First-principles data

Within DFT (r2SCAN), Al-doped GaN (P63mc, 2.78% of Ga sites substituted, 1.2×10²¹ cm⁻³) (neutral dopants arranged periodically, fixed undoped r2SCAN cell, without spin-orbit interaction) (remark: not checked against measurements) is found to have a band velocity relative to the undoped band's (corrected for the array's band folding, conduction band, at the level that one electron per dopant would reach) of 1, a spectral weight kept by the unfolded band (conduction band, at the level that one electron per dopant would reach) of 100 %, a share of the band on Al (conduction band, at the level that one electron per dopant would reach) of 0.3 % and a share of the band on the replaced atom before doping (conduction band, at the level that one electron per dopant would reach) of 1.0 %.
Within HISS, an O vacancy–H complex in the interface region of Al2O3 on the In-terminated (001) surface of InAs (0.4 Å into the amorphous Al2O3 from interface 1, the upper cation-terminated (001) face of InAs against Al2O3) (remark: one site in one model; includes a wider rearrangement of the stack; a lower structure may be missing; the passivant doesn't stay bonded at the defect; its depth differs with its charge; not checked against measurements) is found to have a passivation reaction energy (negative if exothermic) exchanging atoms with H2 molecules (Fermi level at mid-gap of InAs) of 0.05 eV.
Within PBEsol ΔSCF on HSE06 geometries, an O atom (bonded to 3 Zr at 2.02 to 2.28 Å; 4.1 Å from the defect's centre; 5.0 Å into the amorphous ZrO2 from the other interface) at interstitial H (charge -1; 5.2 Å into the amorphous ZrO2 from the interface) in a stack of all-amorphous ZrO2-on-Al2O3 stack (remark: atoms' shifts narrowly missed their lab check; one small model of the interface; includes a wider rearrangement of the stack) is found to have a core-level O 1s binding-energy shift (relative to the mean line inside the amorphous ZrO2 without the defect) of -0.22 eV, an initial-state part of the O 1s shift (relative to the mean line inside the amorphous ZrO2 without the defect) of -0.20 eV and a final-state (screening) part of the O 1s shift (relative to the mean line inside the amorphous ZrO2 without the defect) of -0.02 eV.
Within DFT (r2SCAN), the substitutional Mn-Mn pair on Al sites in cubic RuAl (ruthenium monoaluminide) [Pm-3m] (CsCl-type structure, 108-site supercell, pair separation 5.18 Å (ideal site separation 5.17 Å), 1 shared host neighbour, parallel moments) is found to have a magnetic moment of Mn of 3.14 μB.
Within DFT (r2SCAN), substitutional W on the Si site at the 90° Shockley partial dislocation in cubic Si (elemental silicon) [Fd-3m] (Burgers vector 1/6⟨112⟩, line along ⟨110⟩, glide plane (111), core structure: glide set, with the single-period reconstruction, one defect per 15.4 Å of line) is found to have a distance from W to its nearest atom (at the core, charge 0) of 2.31 Å, a Löwdin charge of W (at the core, charge 0) of 0.31 e, a distance of its best site from the core's centre (charge 0) of 1.6 Å and an excess Voronoi volume of its best site in the clean core (charge 0) of 1.1 %.
Within HSE06 on r²SCAN geometries, interstitial Mo in amorphous GeS2 (averaged over the lowest-energy site in each cell) (remark: not checked against measurements; a learned potential made the glass; the guest binds to a flaw of the glass in some cells; this method may prefer other sites) is found to have a transition level above valence band (+3/+1) of 0.02 eV.
Within transition-state theory on r²SCAN+rVV10, one Se atom on free-standing graphene with a divacancy rebuilt as three pentagons and three heptagons (remark: not checked against measurements; bonds of the sheet break open; the atom probably desorbs more easily than it passes; rough, by a factor of ten or more; no tunnelling) is found to have a log10 of the rate of crossing the barrier through the sheet in s⁻¹ (from where it lands, 25 °C) of -67.4, a log10 of the prefactor for crossing the barrier through the sheet in s⁻¹ (from where it lands, 25 °C) of 11.2, a log10 of the rate of crossing the barrier through the sheet in s⁻¹ (from where it lands, 400 °C) of -23.5 and a log10 of the prefactor for crossing the barrier through the sheet in s⁻¹ (from where it lands, 400 °C) of 11.3.
Within HISS, an As vacancy with added N near the interface of Al2O3 on Ga-terminated GaAs(001) (1.7 Å into the GaAs from interface 1, the upper cation-terminated (001) face of GaAs against Al2O3) (remark: one site in one model; the same calculation in HSE06 missed its lab check) is found to have a transition level above valence band of GaAs (0/-1) of 1.49 eV.
Rhodium in an interstitial position (Rh_{i}) in trigonal Ta2N (tantalum heminitride) [P-31m] was studied in RPBE on r²SCAN geometries (remark: not checked against measurements; a lower, disordered structure isn't counted), where its solution energy (against bulk Rh) equals 5.41 eV.
Within r²SCAN with semicore states, an O atom (bonded to 1 Ga and 3 Zn at 1.83 to 2.27 Å) in amorphous gallium-zinc oxide (1:5 Ga:Zn) (defect-free, melt-quenched sample 6) (remark: such values missed their lab check; a learned potential made the glass) is found to have a quadrupole coupling C_Q of ¹⁷O of -3.83 MHz.
The complex formed by a carbon antisite on the silicon site and fluorine substituting for carbon (C_{Si}–F_{C}) in 4H-carborundum (4H polytype, charge 0, spin 1/2, on the hexagonal site of Si and the quasi-cubic site of C, about Cs symmetry, nucleus: Si with 4 C at 1.88 to 1.90 Å, 2.64 Å from the atom with the most spin, mean of 2 alike) was studied in hybrid DFT (HSE06) (remark: the isotropic part lacks core polarization), where its isotropic ²⁹Si hyperfine coupling a equals -60.5 MHz and its axial ²⁹Si hyperfine coupling b (A∥ = a + 2b) equals -3.39 MHz.
Within r²SCAN+rVV10, a surface N atom (bonded to H and 3 Ga; level with the adsorbate-free surface's top heavy atom) beside reacted hexafluoroacetylacetone (enol) (split into C5HF6O2 (on Ga and N) and H (on N)) on bare GaN(10-10) (coverage 1.01 per nm²) (remark: other products may be lower) is found to have a bond length N-H of 1.02 Å, a shortest bond length N-Ga of 1.91 Å and a longest bond length N-Ga of 1.96 Å.
The ligand transfer F* + TiCl4 → Cl* + TiFCl3, which hands Cl to a top Al atom (originally bonded to 2 O and 2 F; already with 2 Cl in place of as many F) on fluorine-passivated α-Al2O3(0001) with 10.2 fluorine atoms per nm² (1.37 nm² surface cell) was studied in HSE06-D3(BJ)//r²SCAN+rVV10 (remark: not checked against measurements; the ligand ends on another atom; the starting surface has a lower form), where its reaction energy (from the separated reactants to the separated products) equals -0.07 eV.
Within RPBE, diffusion of the interstitial B along the (114)[1-10] symmetric tilt grain boundary in C11b WSi2 (remark: not checked against measurements) is found to have a segregation energy from the same defect in bulk WSi2 (negative if bound) of -1.78 eV.
An O atom (neighbours Ga at 1.93 Å (which has 6 O), Ga at 1.98 Å (5 O), In at 2.24 Å (6 O), In at 2.27 Å (6 O)) in amorphous indium-gallium oxide (3:1 In:Ga) (defect-free, melt-quenched sample 8, broadened by 1 eV, energy scale aligned to the experimental peak of ZnO) was studied in r²SCAN with a full core hole (remark: not checked against measurements; a learned potential made the glass), where its peak cross-section of the O K-edge absorption (1st of 3 peaks) equals 1.11 Mb, its peak cross-section of the O K-edge absorption (2nd of 3 peaks) equals 0.80 Mb and its peak cross-section of the O K-edge absorption (3rd of 3 peaks) equals 0.84 Mb.
Vanadium (V, which isn't a vacancy) on Ti's site in rutile TiO2 [P42/mnm] (charge 0, spin 1/2, about C2v symmetry, nucleus: Ti with 6 O at 1.94 to 1.98 Å, 3.58 Å from the atom with the most spin, mean of 4 alike) was studied in r²SCAN on HSE06 geometries (remark: not checked against measurements; its structure isn't quite that of the measured centre), where its quadrupole coupling eQVzz/h of ⁴⁷Ti equals -17.2 MHz.
An N atom (in C6H18N3Sn; bonded to 2 C and Sn) of the adsorbed product of the step O-H* + Sn(NMe2)4 → O-Sn(NMe2)3* + HNMe2 on hydroxylated bixbyite In2O3(111), with 3.4 bridging OH per nm² (coverage 0.56 per nm²) was studied in PBEsol ΔSCF on r²SCAN+rVV10 geometries (remark: not checked against measurements; the product may have lower forms), where its core-level N 1s binding-energy shift (relative to N bonded to 2 C and Sn in gaseous Sn(NMe2)4) equals -0.50 eV.
Intact adsorbed SiMe2(NMe2)2 on clean m-HfO2(001) (at a coverage of 0.95/nm²) was studied in r²SCAN on r²SCAN+rVV10 geometries (remark: the surface is metastable, as it has a lower form; a bond of the surface opens), where its shift of the vacuum level by the adsorbate (relative to the adsorbate-free surface) equals -1.12 eV.
Within DFT (r2SCAN), manganese substituting for gallium (Mn_{Ga}) in zinc-blende gallium(III) antimonide (defect charge -1, spin magnetic moment 5 μB) is found to have a displacement of Mn from the lattice site of 0.00 Å.
an O vacancy holding one H in amorphous In-Si oxide (In:Si = 5:1) was studied in HSE06 (relaxed in HSE06) (remark: a learned potential made the glass; not checked against measurements; the RPA puts such levels lower in energy; some of its traps are shallow in r2SCAN, and may ionise in a larger cell; leaves out sites that trap nothing; at some sites another trap is over 1 eV lower), where its standard deviation over sites of the transition level (+1/-1) equals 0.34 eV and its standard deviation over sites of the transition level (+1/-1, after any downhill hop at each charge) equals 0.34 eV.
Within HSE06 on r²SCAN geometries, an O atom (bonded to 1 In and 2 Zn; 3.83 Å from the defect) at an O vacancy with one H 2.3 Å away (charge -1; as H on metal; the missing O was bonded to 2 In and 1 Zn; the metals nearest to the vacant site are In at 1.6 Å, In at 1.8 Å, Zn at 2.3 Å, Zn at 2.8 Å and Zn at 3.3 Å) in a-In–Ga–Zn–O with cation ratio In:Ga:Zn = 2:1:2 (remark: such values missed their lab check; a learned potential made the glass; metals trap two of the electrons, and in HSE06 such forms are almost never as stable as charge +1) is found to have a quadrupole coupling C_Q of ¹⁷O of 4.89 MHz.
Within HSE06 ΔSCF, a Si atom (bonded to 1 H at 1.46 Å and 3 O at 1.60 to 1.66 Å; bonded to the added H; 1.4 Å into the amorphous SiO2 from the interface) at interstitial H (charge -1; 1.5 Å into the amorphous SiO2 from the interface) in a stack of monoclinic HfO2(001) film on an amorphous SiO2 substrate (remark: atoms' shifts narrowly missed their lab check; one small model of the interface; atoms move off their sites; the frozen core made Si's shifts 12% too large in test molecules) is found to have a core-level Si 2p binding-energy shift (relative to the same atom without the defect) of -0.98 eV.
Within DD-PBE0 on HSE06 geometries, the complex formed by calcium substituting for gallium and lithium substituting for gallium (Ca_{Ga}–Li_{Ga}) in monoclinic gallium sesquioxide (charge -2, spin 1/2, on the Ga site with 4 O at a mean 1.84 Å and the Ga site with 6 O at a mean 2.00 Å, about C1 symmetry, nucleus: Ga with 6 O at 1.93 to 2.03 Å, 1.93 Å from the atom with the most spin) is found to have a quadrupole coupling eQVzz/h of ⁶⁹Ga of 9.70 MHz and a net spin on the atom (in its Voronoi cell) of -0.006 electrons.
Within r²SCAN+rVV10//rev-vdW-DF2, the reaction Ru(cod)(CO)3* → Ru(cod)(CO)2* + CO* on Ru(0001) precovered with 1.3 cod per nm² (1.59 nm² cell, cod: 1,5-cyclooctadiene) (remark: the same calculation in rev-vdW-DF2 missed its lab check on clean surfaces' barriers; an adsorbed state may be short-lived; no saddle, as the path falls straight to the products) is found to have an energy of the proposed path's top above the adsorbed reactant of 0.01 eV.